Calculated properties

At the r2SCAN+U level, CaLaFeO$_4$ (#107) shows a net spin moment of 0.00 μ_B/atom.